Computed values

ScInAl2N4 (space group P2/m) by PET-MAD-S 1.6 (machine-learned potential) → cell volume per atom 10.0 Å³/atom
tetragonal CHf3N2 (space group #139) by MS0 → cell volume per atom 11.7 Å³/atom